Y3GeC (Pm-3m, no. 221), on the lattice of Y3SnC by DFT-PBEsol => density of states within about 0.2 eV of the Fermi level 0.448 states/eV per atom
Hf2TiSiO8 (P2/m, no. 10), at 3 GPa by DFT-r2SCAN => lattice constant a 4.581 Å, lattice constant b 3.026 Å, lattice constant c 9.203 Å, density 7.303 g/cm³, mean distance to the nearest neighbour 1.904 Å, shortest distance from Hf to its first shell of neighbours 2.016 Å